Sr2ZrSnO6 (space group P4/mmm); DFT (PBE); G_VRH: 88.22 GPa; Hill-averaged Young's modulus: 220.7 GPa; C11: 291.3 GPa; C12: 73.40 GPa; C13: 75.70 GPa
rhombohedral BiAlO3; RPBE; calculated energy gap: 2.74 eV